Simulation summary

formula	case	functional	remark	Si–I distance in the transition state, breaking bond [Å]	TS imaginary mode frequency with a frozen slab (absolute value) [1/cm]	net adsorbate charge at the transition state from Bader analysis [e]	change in forward activation energy on including zero-point energy [eV]
dissociation of adsorbed SiH2I2 into SiH2I* and I* on Si-terminated WSi2(112) (tetragonal phase) bearing 4.8 CH3 per nm²	lateral cell area: 1.24 nm²	rev-vdW-DF2	the barrier may be too high, as the path starts above the reactants' lowest state; the surface itself rearranges; the layer rearranges into a higher form than its reference, and a lower one may exist	2.63	68	-0.24	-0.03
dissociation of adsorbed SiHI3 into adsorbed SiHI2 and I on Si/Ti-terminated C54 TiSi2(131) (a < b < c setting)	-	rev-vdW-DF2	it probably has a faster way to split; further bonds break past the saddle	2.98	88	-0.99	-0.02